Simulation summary

| crystal | symmetry | system | functional | remark | result | lab value |
|---|---|---|---|---|---|---|
| monoclinic Cd3Cu3S5Se | Cm | - | PET-OMat-S (machine-learned potential) | - | lowest zone-center optical phonon frequency (negative if imaginary) 36.70 cm-1 | - |
| w-boron nitride | - | - | PET-OMAD-S (machine-learned potential) | - | lowest zone-center optical phonon frequency (negative if imaginary) 447.5 cm-1 | - |
| MgSnN2 | P3m1 | - | LDA | doubtful | lowest zone-center optical phonon frequency (negative if imaginary) 134.2 cm-1 | - |
| trigonal ZrSn3S8 | P-3m1 | - | rVV10 | - | lowest zone-center optical phonon frequency (negative if imaginary) 19.84 cm-1 | - |
| hcp yttrium | - | uniaxially strained by -0.75% along [11-20] | PET-OMat-S (machine-learned potential) | - | lowest zone-center optical phonon frequency (negative if imaginary) 76.01 cm-1 | - |
| YGa4N5 | C2/m | - | PBEsol | - | lowest zone-center optical phonon frequency (negative if imaginary) -115.9 cm-1; average high-frequency dielectric constant 9.238; directionally averaged long-wavelength refractive index 3.039 | - |
| tetragonal ZrNbN2 | P4/mmm | +1.2% (001) biaxial strain | PBE | - | lowest zone-center optical phonon frequency (negative if imaginary) 144.8 cm-1 | - |
| tetragonal BaFCl | P4/nmm | -1% (100) biaxial strain | PBEsol | - | lowest zone-center optical phonon frequency (negative if imaginary) 81.10 cm-1; average high-frequency dielectric constant 3.092; directionally averaged long-wavelength refractive index 1.758 | unstrained BaFCl (tetragonal, P4/nmm): refractive index 1.64 (at 589 nm) |